First-principles data

Calculations on GaAlN2 in P3m1 (+3% shear strain between [0001] and [1-100]) with DFT (PBE) yield an average distance from each atom to its closest neighbor of 1.924 Å, a shortest center-to-vertex distance in the N coordination polyhedron of 1.910 Å and a longest N bond length in the first coordination shell of 1.988 Å.
With DFT (PBE), we obtain for orthorhombic SiGe7 in Pmm2, #25 (+2% biaxial strain in the (100) plane, other dimensions held) an average distance from each atom to its closest neighbor of 2.498 Å, a shortest center-to-vertex distance in the Ge coordination polyhedron of 2.477 Å and a longest Ge bond length in the first coordination shell of 2.542 Å.